DFT results

r2SCAN+rVV10 predicts that a self-localized electron in Sr2TbAlSe5 [Cmc21, #36] (remark: no self-trapped carrier was found) has a polaron binding energy of 0.00 eV.
r2SCAN meta-GGA gives the (110) surface plane of cubic double perovskite Sr2CrReO6 (top layer a half-occupied layer of O, then Sr2CrReO2) a local magnetic moment of the topmost Cr atoms of 2.25 Bohr magnetons and a local magnetic moment of the topmost Re atoms of 0.32 Bohr magnetons.
r2SCAN meta-GGA gives a random alloy of Cu2CdSn0.083Ge0.917Se4 [I-42m] an average Sn–Se bond length of 2.56 Å and an average Ge–Se bond length of 2.41 Å.
r2SCAN+U predicts that the (10-4) surface plane of Mn3(PO4)2 [P21/c, #14] (top layer O, then O, from the bulk band edges) has an ionization energy of 6.81 eV.
r2SCAN meta-GGA gives the (023) surface plane of AlTi2O5 [Cmcm, #63] (top layer O, then 2 O) a mean of the two principal surface stresses (tension positive) of 2.8 N/m.
DD-RSH-CAM gives a Sb vacancy defect (VSb) in SbAsTeSe2 [R3m, #160] a transition level ε(0/-1) measured from the VBM of 0.00 eV, a transition level ε(0/-1) measured down from the CBM of 0.33 eV, a transition level ε(-1/-2) measured from the VBM of 0.00 eV, a transition level ε(-1/-2) measured down from the CBM of 0.33 eV, a transition level ε(-2/-3) measured from the VBM of 0.00 eV and a transition level ε(-2/-3) measured down from the CBM of 0.33 eV.
r2SCAN+rVV10 predicts that a neutral S vacancy defect (VS) in Cu2HgSnTe3S [Cm, #8] (sulfur chemical potential at its upper limit) has a ΔE_f of 1.88 eV.
HSE06 hybrid DFT predicts that a Cl substitutional on O (ClO) in LiNb3O8 [Cmcm, #63] (Wyckoff site 4c, atomic coordinates 0, 0.92, 0.25) (remark: further charges may be stable) has a transition level ε(+1/0) measured from the VBM of 4.08 eV and a transition level ε(+1/0) measured down from the CBM of 0.07 eV.